H interstitial defect in amorphous InGaZnO4, cooling rate = 270 K/ps, 168-atom supercell, sample 1 by HISS (remark: a learned potential made the glass; the activation energy is too high, to judge by measurements) → macroscopic migration barrier, highest saddle on the easiest long-range path minus deepest-site energy, q = +1 1.53 eV